First-principles data

| crystal | space group | system | functional | calculated smallest direct gap [eV] |
|---|---|---|---|---|
| Mg2V2O7 | P-1 | -1% biaxial strain in the (010) plane | rev-vdW-DF2 | 2.756 |
| orthorhombic MgGeZn2O4 | Pmm2, No. 25 | in the unit cell of MgSnZn2O4 | HSE06 hybrid DFT | 3.348 |